Calculated properties

Formula  Symmetry  Method  Result
ZnBeSe2  Cm  r²SCAN  11 component of the elastic stiffness tensor in Voigt notation 141 GPa; 12 component of the elastic stiffness tensor in Voigt notation 31.5 GPa; 13 component of the elastic stiffness tensor in Voigt notation 42.8 GPa; 22 component of the elastic stiffness tensor in Voigt notation 130 GPa; 23 component of the elastic stiffness tensor in Voigt notation 49.0 GPa; 33 component of the elastic stiffness tensor in Voigt notation 128 GPa
Ca3C3Cl2  Cmcm  r²SCAN  11 component of the elastic stiffness tensor in Voigt notation 117 GPa; 12 component of the elastic stiffness tensor in Voigt notation 33.7 GPa; 13 component of the elastic stiffness tensor in Voigt notation 26.0 GPa; 22 component of the elastic stiffness tensor in Voigt notation 104 GPa; 23 component of the elastic stiffness tensor in Voigt notation 33.4 GPa; 33 component of the elastic stiffness tensor in Voigt notation 160 GPa
Mg4Sb2O9  P-1  r²SCAN  44 component of the elastic stiffness tensor in Voigt notation 97.1 GPa; 55 component of the elastic stiffness tensor in Voigt notation 96.0 GPa; 66 component of the elastic stiffness tensor in Voigt notation 67.1 GPa; 14 component of the elastic stiffness tensor in Voigt notation -9.8 GPa; 15 component of the elastic stiffness tensor in Voigt notation 1.9 GPa; 16 component of the elastic stiffness tensor in Voigt notation 7.6 GPa
Ta₂Pd₃S₈  Pbam  r²SCAN  11 component of the elastic stiffness tensor in Voigt notation 31.5 GPa; 12 component of the elastic stiffness tensor in Voigt notation 13.4 GPa; 13 component of the elastic stiffness tensor in Voigt notation 8.8 GPa; 22 component of the elastic stiffness tensor in Voigt notation 43.7 GPa; 23 component of the elastic stiffness tensor in Voigt notation 10.7 GPa; 33 component of the elastic stiffness tensor in Voigt notation 148 GPa
Hf2GaGe3  Amm2  r²SCAN  11 component of the elastic stiffness tensor in Voigt notation 237 GPa; 12 component of the elastic stiffness tensor in Voigt notation 100 GPa; 13 component of the elastic stiffness tensor in Voigt notation 70.6 GPa; 22 component of the elastic stiffness tensor in Voigt notation 226 GPa; 23 component of the elastic stiffness tensor in Voigt notation 65.4 GPa; 33 component of the elastic stiffness tensor in Voigt notation 179 GPa
PaNBr  R-3m  r²SCAN+rVV10  11 component of the elastic stiffness tensor in Voigt notation 162 GPa; 12 component of the elastic stiffness tensor in Voigt notation 58.7 GPa; 13 component of the elastic stiffness tensor in Voigt notation 15.0 GPa; 33 component of the elastic stiffness tensor in Voigt notation 45.9 GPa; 44 component of the elastic stiffness tensor in Voigt notation 10.3 GPa; 14 component of the elastic stiffness tensor in Voigt notation 0.5 GPa
TaNbCAs  P-6m2  r²SCAN  11 component of the elastic stiffness tensor in Voigt notation 361 GPa; 12 component of the elastic stiffness tensor in Voigt notation 124 GPa; 13 component of the elastic stiffness tensor in Voigt notation 166 GPa; 33 component of the elastic stiffness tensor in Voigt notation 391 GPa; 44 component of the elastic stiffness tensor in Voigt notation 177 GPa
Ba2CaLaTe4  P2/m  r²SCAN+rVV10  11 component of the elastic stiffness tensor in Voigt notation 67.9 GPa; 12 component of the elastic stiffness tensor in Voigt notation 21.1 GPa; 13 component of the elastic stiffness tensor in Voigt notation 31.5 GPa; 22 component of the elastic stiffness tensor in Voigt notation 69.3 GPa; 23 component of the elastic stiffness tensor in Voigt notation 32.1 GPa; 33 component of the elastic stiffness tensor in Voigt notation 62.2 GPa
AgCrTiS4  Cm  r²SCAN  44 component of the elastic stiffness tensor in Voigt notation 40.7 GPa; 55 component of the elastic stiffness tensor in Voigt notation 28.6 GPa; 66 component of the elastic stiffness tensor in Voigt notation 8.5 GPa; 15 component of the elastic stiffness tensor in Voigt notation 2.4 GPa; 25 component of the elastic stiffness tensor in Voigt notation 1.2 GPa; 35 component of the elastic stiffness tensor in Voigt notation -18.5 GPa
ZrSnSb  P4/nmm  r²SCAN  11 component of the elastic stiffness tensor in Voigt notation 166 GPa; 12 component of the elastic stiffness tensor in Voigt notation 71.4 GPa; 13 component of the elastic stiffness tensor in Voigt notation 46.4 GPa; 33 component of the elastic stiffness tensor in Voigt notation 181 GPa; 44 component of the elastic stiffness tensor in Voigt notation 43.6 GPa; 66 component of the elastic stiffness tensor in Voigt notation 96.4 GPa
Rb₂Mo₃O₁₀  C2/c  r²SCAN  44 component of the elastic stiffness tensor in Voigt notation 8.0 GPa; 55 component of the elastic stiffness tensor in Voigt notation 20.1 GPa; 66 component of the elastic stiffness tensor in Voigt notation 7.2 GPa; 15 component of the elastic stiffness tensor in Voigt notation -3.0 GPa; 25 component of the elastic stiffness tensor in Voigt notation -3.4 GPa; 35 component of the elastic stiffness tensor in Voigt notation -2.6 GPa
YSe2  P21/c  r²SCAN  11 component of the elastic stiffness tensor in Voigt notation 153 GPa; 12 component of the elastic stiffness tensor in Voigt notation 44.9 GPa; 13 component of the elastic stiffness tensor in Voigt notation 36.6 GPa; 22 component of the elastic stiffness tensor in Voigt notation 118 GPa; 23 component of the elastic stiffness tensor in Voigt notation 56.6 GPa; 33 component of the elastic stiffness tensor in Voigt notation 123 GPa
Hg₂As₃Br  C2/c  r²SCAN+rVV10  11 component of the elastic stiffness tensor in Voigt notation 76.8 GPa; 12 component of the elastic stiffness tensor in Voigt notation 50.8 GPa; 13 component of the elastic stiffness tensor in Voigt notation 33.5 GPa; 22 component of the elastic stiffness tensor in Voigt notation 75.2 GPa; 23 component of the elastic stiffness tensor in Voigt notation 31.1 GPa; 33 component of the elastic stiffness tensor in Voigt notation 60.0 GPa
CaPt5Si2  Immm  r²SCAN  44 component of the elastic stiffness tensor in Voigt notation 58.4 GPa; 55 component of the elastic stiffness tensor in Voigt notation 113 GPa; 66 component of the elastic stiffness tensor in Voigt notation 73.2 GPa
YMgPd₄Al₂  R-3m  r²SCAN  11 component of the elastic stiffness tensor in Voigt notation 198 GPa; 12 component of the elastic stiffness tensor in Voigt notation 99.2 GPa; 13 component of the elastic stiffness tensor in Voigt notation 89.8 GPa; 33 component of the elastic stiffness tensor in Voigt notation 107 GPa; 44 component of the elastic stiffness tensor in Voigt notation 41.5 GPa; 14 component of the elastic stiffness tensor in Voigt notation -15.7 GPa
high-temperature monoclinic BiPO₄  -  r²SCAN  44 component of the elastic stiffness tensor in Voigt notation 37.9 GPa; 55 component of the elastic stiffness tensor in Voigt notation 68.7 GPa; 66 component of the elastic stiffness tensor in Voigt notation 20.2 GPa; 15 component of the elastic stiffness tensor in Voigt notation 16.7 GPa; 25 component of the elastic stiffness tensor in Voigt notation 15.3 GPa; 35 component of the elastic stiffness tensor in Voigt notation 35.7 GPa